First-principles data

Formula & Space group & Case & Method & Remark & Result \\
\hline
tetragonal Cu$_{2}$NiCo & P4/mmm & - & HSE06 & - & total magnetic moment per atom 0.83 μB/atom \\
orthorhombic CaNiCu & Imma & - & HSE06 & doubtful: it includes the strain energy of another functional's geometry & ΔH$_{f}$ -0.08 eV per atom \\
orthorhombic WCoRu & Imm2 & - & PBEsol & - & K$_{0}$ 285 GPa \\
orthorhombic SrMgZn$_{2}$F$_{8}$ & Cmmm & +2.4% (001) biaxial strain & r2SCAN+D4 & - & ε$_{s}$ 9.8 \\